When orthorhombic La4GeSe2S (space group Imma) is calculated with r2SCAN+rVV10, the occupation n_5d per La atom is 2.0, the occupation n_4f per La atom is 0.2, the DOS-weighted average of E − EF over occupied La 4f states is -2.22 eV, the occupation n_4s per Ge atom is 1.3, the DOS-weighted average of E − EF over occupied Ge 4s states is -7.78 eV and the occupation n_4p per Ge atom is 3.0.